Simulation summary

## Rh4CoAl5 (space group P4/mmm)
PBEsol results
remark: without LO-TO splitting
highest-frequency Γ mode without LO–TO splitting: 421 cm-1

## YZrCo2 (space group P4/mmm)
PBEsol results
remark: without LO-TO splitting
highest-frequency Γ mode without LO–TO splitting: 214 cm-1

## Cd3ZnS3Se (space group Cm)
Stillinger-Weber (force field) results
remark: without LO-TO splitting
highest-frequency Γ mode without LO–TO splitting: 419 cm-1

## Co3Cu4 (space group Imm2)
MEAM (force field) results
remark: without LO-TO splitting
highest-frequency Γ mode without LO–TO splitting: 254 cm-1